DFT results

An O atom (neighbours Zn at 1.88 Å (which has 3 O), Ga at 1.89 Å (4 O), Zn at 2.07 Å (4 O), Zn at 2.09 Å (4 O); 2.21 Å from the defect) at an O vacancy (charge +2; the missing O was bonded to 2 Ga and 3 Zn; nearest metals Zn at 2.1 Å, Ga at 2.2 Å, Zn at 2.4 Å, Zn at 2.4 Å and Ga at 2.8 Å) in low-density amorphous InGaZnO4 (5.53 g/cm³) was studied in r2SCAN with half a core hole (remark: such values missed their lab check; a learned potential made the glass; includes a lasting rearrangement of the glass), where its shift of the onset of the O K-edge absorption (relative to the same atom without the defect) equals -0.12 eV and its shift of the centroid of the O K-edge absorption (relative to the same atom without the defect) equals -0.23 eV.
A C atom (in a molecule with no bond to the surface; bonded to 2 H, C and Si) of intact adsorbed (3-aminopropyl)triethoxysilane on amorphous SiO2 with 4.1 OH per nm² (coverage 0.69 per nm²) was studied in r2SCAN+rVV10 (remark: one small patch, and a learned potential made the glass; the surface is metastable, as it has a lower form), where its shortest bond length C-H equals 1.09 Å, its longest bond length C-H equals 1.10 Å, its bond length C-C equals 1.54 Å, its bond length C-Si equals 1.85 Å and its height above the adsorbate-free surface's top heavy atom equals 1.3 Å.